[r²SCAN] Pd7BiTe2 (I4/mmm, #139): density of states within about 0.2 eV of the Fermi level = 0.433 states/eV per atom
[GGA-PBEsol] MnRhP (Pnma, #62), (001)-oriented surface, film 14.0 angstroms in thickness: density of states within about 0.2 eV of the Fermi level = 0.433 states/eV per atom, spin polarisation near the Fermi level = -4.47 %, largest spin moment on one atom = 3.447 μB
[GGA-PBEsol] LaPd2Sb2 (P4/nmm, #129): density of states within about 0.2 eV of the Fermi level = 0.364 states/eV per atom
[MS-PBEl] Pt5In, slab cut parallel to the (010) plane, around 8 Å thick, {110} surface in the parent cubic setting: density of states within about 0.2 eV of the Fermi level = 1.214 states/eV per atom